DFT results

At the r2SCAN+D4 level, Cu₅Al(101̄0) in P6̄2m (d_slab = 3.8 Å) shows an electron work function of 4.3 eV.
According to r²SCAN, neutral interstitial C (Cᵢ) in Mo₂Ir₃B₅ in Imm2 (50-atom simulation cell) has a largest atomic shift in the host crystal of 0.226 Å.
At the MS2 level, a sheet of BiSeBr in P63mc (1 layer) (remark: doubtful) shows a CBM depth below vacuum of 4.9 eV.
At the HSE06 level, a substitutional Cl impurity at the S site (Cl_S) (site 3 of 3) in wurtzstannite copper zinc tin sulfide (1 of 16 replaced) shows a theoretical widest band gap in the vicinity of the Fermi level of 0.643 eV, a theoretical energy gap between occupied and unoccupied states of 0.631 eV, a total magnetization of the cell of 1 μB and a largest local spin magnetic moment μ_spin of 0.248 μB.
According to v2-sregTM, BaNi₃(112̄0) in R3̄m (d_slab = 10.2 Å) has an electron work function of 3.0 eV.
According to r²SCAN, pyrite-type iron ditelluride(001) (d_slab = 9.3 Å) has an IP of 4.9 eV.
According to r2SCAN+D3(BJ), CsPbCl₂Br in P4/mbm (remark: doubtful: it includes the strain energy of another functional's geometry) has an enthalpy of formation of -1.8 eV atom⁻¹.
At the PBEsol level, a slab cut parallel to the (101̄1) plane of Y₂C (yttrium hypocarbide) (film thickness ~9 Å) shows a theoretical bandgap energy of 0.0 eV.